First-principles data

| Formula | Space group | Case | Method | CBM depth below vacuum [eV] |
|---|---|---|---|---|
| MgZn2S3 | I-4m2 | (100) surface, 3.8 Å film | r2SCAN+D4 | 3.04 |